First-principles data

When Y2BeP2S (P-6m2) is calculated with revTPSS, the computed minimum direct band gap is 1.426 eV. We ran PBEsol on Au2ScGaS4 (P-3m1) and found that its computed minimum direct band gap is 0.742 eV. When CuNaTe (P4/nmm) is calculated with HSE06, the computed minimum direct band gap is 1.654 eV. When aluminium chloride (C2/m) (at 4 GPa) is calculated with PBE+D3(BJ), the computed minimum direct band gap is 4.978 eV.